Computed values

C2Cl4N3P in Cmcm, (001) plane strained biaxially by +1%, remaining dimensions unchanged; r2SCAN+D3(BJ); computed band gap 4.01 eV
CaZnPH in P6_3mc; WC; computed band gap 0.76 eV
Al7P4Sb3 in R3, (11-20) plane strained biaxially by -3%, remaining dimensions unchanged; mBJ; computed band gap 1.60 eV
SrSnOSe2 in P2_12_12_1; HSE06; computed band gap 2.58 eV